Computed values

[r2SCAN+rVV10] Cs₂HgTe₂ (space group I4/mmm, tetragonal): effective mass of electrons in the (001) plane = 0.91 m_0, electron mass parallel to the c-axis = 0.21 m_0
[r2SCAN meta-GGA] BiTa7O19 (space group P-6c2): effective mass of electrons in the (001) plane = 3.3 m_0, electron mass parallel to the c-axis = 6.4 m_0
[r2SCAN+U+rVV10] RbNiInBr6 (space group P312): effective mass of electrons in the (001) plane = 21 m_0, electron mass parallel to the c-axis = 16 m_0
[r2SCAN+rVV10] C₁₂H₁₆AgBF₄N₄O₂ (space group P4̄, tetragonal): effective mass of electrons in the (001) plane = 14 m_0, electron mass parallel to the c-axis = 3.7 m_0
[r2SCAN+U+rVV10] Cs₃VBr₇ (space group P4/mbm, tetragonal): effective mass of electrons in the (001) plane = 1.6 m_0, electron mass parallel to the c-axis = 1.1 m_0
[r2SCAN+U] FeReF6 (space group C2/m): electron m* (∥ b) = 7.2 m_0, electron effective mass at 2° from the a axis = 9.0 m_0, electron effective mass me* at 2° from the (001) normal = 19 m_0
[r2SCAN meta-GGA] RbLuBeS₃ (space group Cmcm, orthorhombic): electron effective mass me* along the a direction = 0.30 m_0, electron m* (∥ b) = 1.2 m_0, electron mass parallel to the c-axis = 1.2 m_0
[r2SCAN meta-GGA] Ba(NO₂)₂·H₂O (space group P6₅, hexagonal): effective mass of electrons in the (001) plane = 4.2 m_0, electron mass parallel to the c-axis = 8.7 m_0
[r2SCAN meta-GGA] LuTiO₃Cl (space group C2/m, monoclinic): electron m* (∥ b) = 2.1 m_0, electron effective mass at 17° from the a axis = 50 m_0
[r2SCAN+rVV10] Na₃Ti₂VTe₆ (space group C2/m, monoclinic): electron effective mass me* along the a direction = 1.0 m_0, electron m* (∥ b) = 1.6 m_0
[r2SCAN meta-GGA] Li₃Tc₂O₆ (space group C2/m, monoclinic): electron effective mass at 3° from the a axis = 1.1 m_0, electron m* (∥ b) = 2.5 m_0, electron effective mass me* at 3° from the (001) normal = 9.7 m_0
[r2SCAN meta-GGA] SrZnV2O7 (space group P21/c): me* (20° from [101]) = 2.7 m_0, electron m* (∥ b) = 4.1 m_0, me* (15° from [101̄]) = 7.7 m_0
[r2SCAN meta-GGA] KZnRhF₆ (space group Imma, orthorhombic): electron m* (∥ b) = 1.1 m_0, electron effective mass me* along the a direction = 15 m_0, electron mass parallel to the c-axis = 29 m_0
[r2SCAN+U+rVV10] Cu₅MnBr₁₂ (space group C2/m, monoclinic): electron m* (∥ b) = 1.1 m_0, electron effective mass at 4° from the c axis = 6.5 m_0
[r2SCAN meta-GGA] Pb₃GeO₅ (space group P2₁, monoclinic): electron m* (∥ b) = 0.40 m_0, me* (10° from [101]) = 0.99 m_0, me* (8° from [101̄]) = 1.8 m_0
[r2SCAN meta-GGA] LiAlO₂ (space group P4₁2₁2, tetragonal): effective mass of electrons in the (001) plane = 0.49 m_0, electron mass parallel to the c-axis = 0.52 m_0
[r2SCAN+rVV10] C17H14O (space group P-1): electron effective mass at 3° from the a axis = 4.7 m_0, conduction-band effective mass 17° off the ac-plane normal = 30 m_0, electron effective mass me* at 16° from the (001) normal = 43 m_0
[r2SCAN+U+rVV10] Tl₂VBr₂Cl₄ (space group Immm, orthorhombic): electron m* (∥ b) = 1.8 m_0, electron effective mass me* along the a direction = 2.8 m_0, electron mass parallel to the c-axis = 45 m_0
[r2SCAN meta-GGA] Cu₂O(SeO₄) (space group C2/m, monoclinic): electron m* (∥ b) = 5.2 m_0, me* (4° from [101]) = 7.6 m_0, me* (8° from [101̄]) = 36 m_0
[r2SCAN+U+rVV10] HoCrBr₆ (space group C2, monoclinic): me* (7° from [101]) = 1.4 m_0, electron m* (∥ b) = 4.8 m_0, me* (6° from [101̄]) = 20 m_0
[r2SCAN+U+rVV10] VMoO₅ (space group Cm, monoclinic): electron m* (∥ b) = 4.3 m_0, electron effective mass at 31° from the c axis = 7.4 m_0, me* (13° from [101̄]) = 12 m_0
[r2SCAN+rVV10] IrBr2Cl6 (space group C2/c): electron m* (∥ b) = 23 m_0, electron effective mass me* at 2° from the (001) normal = 44 m_0
[r2SCAN meta-GGA] K₂N₂SO₅ (space group Pnma, orthorhombic): electron effective mass me* along the a direction = 5.7 m_0, electron mass parallel to the c-axis = 6.2 m_0, electron m* (∥ b) = 38 m_0
[r2SCAN meta-GGA] K₂InCl₅·H₂O (space group Pnma, orthorhombic): electron m* (∥ b) = 0.46 m_0, electron effective mass me* along the a direction = 0.60 m_0, electron mass parallel to the c-axis = 0.62 m_0
[r2SCAN meta-GGA] Li₃PtIn₃O₈ (space group R3̄m, rhombohedral): effective mass of electrons in the (001) plane = 0.49 m_0, electron mass parallel to the c-axis = 0.63 m_0
[r2SCAN+rVV10] Li2SrSnSe4 (space group I-42m): effective mass of electrons in the (001) plane = 0.59 m_0, electron mass parallel to the c-axis = 0.52 m_0
[r2SCAN+rVV10] GeSeBr₂ (space group Pnna, orthorhombic): electron m* (∥ b) = 0.47 m_0, electron effective mass me* along the a direction = 0.54 m_0, electron mass parallel to the c-axis = 0.60 m_0
[r2SCAN+rVV10] Rb2OsI2Br4 (space group Fmmm): electron effective mass me* along the a direction = 1.6 m_0, electron m* (∥ b) = 1.9 m_0
[r2SCAN+rVV10] Rb₂KLiBr₄ (space group Imma, orthorhombic): electron effective mass me* along the a direction = 0.39 m_0, electron mass parallel to the c-axis = 0.40 m_0, electron m* (∥ b) = 0.40 m_0
[r2SCAN+rVV10] Cs₂La₂HfSe₆ (space group C2/m, monoclinic): electron m* (∥ b) = 0.46 m_0, me* (7° from [101]) = 0.86 m_0, me* (4° from [101̄]) = 2.5 m_0
[r2SCAN+rVV10] Ag2NpI6 (space group R3): effective mass of electrons in the (001) plane = 19 m_0, electron mass parallel to the c-axis = 6.1 m_0
[r2SCAN+rVV10] C₁₇H₉Cl₂NO₃Pb (space group P1̄, triclinic): electron effective mass at 2° from the c axis = 2.7 m_0, electron effective mass at 10° from the a axis = 6.9 m_0